First-principles data

aqueous [VO(C6H5O7)(H2O)2]⁻, octahedral, doublet, ligand bound by 1 alcohol O and 2 carboxyl O, protonated at carboxyl O; ligand, in any protonation state: citrate; B3LYP-D4/C-PCM with 12 explicit outer waters; average vanadium–alcohol O bond length 1.921 Å; V–O(ligand carboxyl) bond distance (mean) 2.075 Å; mean V–oxo bond distance 1.626 Å; average V–OH₂ bond length 2.091 Å; number of hydrogen bonds donated to outer-sphere water molecules 4; no. of H-bonds accepted from outer H₂O 8